First-principles data

Crystal	Symmetry	System	Method	Remark	ΔE relative to the Cm ordered structure (37% unlike pairs) [meV/atom]
InAl2B2As5	C2, no. 5	Cm configuration, 53% heteroatomic pairs	MS-PBEl	doubtful: it includes the strain energy of another functional's geometry	-8.324